First-principles data

Calculations on TaLa2N3O (space group #71) with HSE06 yield an incompressibility of 195 GPa.

With PBEsol, we obtain for TaHfScO6 (space group #163) an incompressibility of 179 GPa.